First-principles data

Compound & Symmetry & Functional & Remark & ΔH$_{mix}$ relative to Na$_{2}$Li$_{2}$ZrO$_{4}$ (C2/m) and Na$_{2}$Li$_{2}$ZrS$_{4}$ (C2/m) [meV atom⁻¹] \\
\hline
Na$_{2}$Li$_{2}$ZrS$_{2}$O$_{2}$ & C2/m & DFT (PBEsol) & doubtful: the cell and its end members may not have kept one structure & 41.90 \\